Compound; Space group; Functional; Formation energy [eV per atom]; measured
PrCu2Ga; Fm-3m; r²SCAN; -0.2; -
KBr3; P3121; r²SCAN+rVV10; -1.0; -
gamma′-gallium(II) selenide; -; r²SCAN+rVV10; -0.7; GaSe (phase not stated): formation enthalpy = -35 kcal/mol (298 K, combustion calorimetry)
TlNbSBr4; C2; r²SCAN; -1.0; -